1. GaS6ScZn3 (space group R3m): HSE formation energy per atom -1.13 eV atom⁻¹
2. Cd4S2SeTe (space group P4mm): LAK formation energy per atom -0.63 eV atom⁻¹
3. Zr3TaC2N2 (space group R-3m): r2SCAN+D3(BJ)-ATM formation energy per atom -1.50 eV atom⁻¹
4. La2ZnCd (space group Pmm2): r2SCAN+rVV10 formation energy per atom -0.33 eV atom⁻¹